{"formula": "Pna21 CdP2(110) on I-42d CuGaS2(101)", "xc": "r2SCAN+rVV10", "work of separation [J/m²]": 1.08, "shortest distance across [Å]": 2.27, "interface dipole [eV]": -0.512}
{"formula": "β-In0.25Al0.75GaO3/β-Ga1.5Al0.5O3 heterojunction on β-Ga2O3(001)", "xc": "a dielectric-dependent hybrid + spin-orbit coupling", "electron barrier from the first layer into the second [eV]": -0.0521, "calculated first layer's gap [eV]": 5.50, "calculated second layer's gap [eV]": 5.39}
{"formula": "cubic Ti6Ga2O", "sg": "Fm-3m", "xc": "r2SCAN", "volume [Å³/atom]": 14.7}
{"formula": "HfGe2/GaSb(001) contact", "xc": "r2SCAN", "interface energy [J/m²]": 0.676}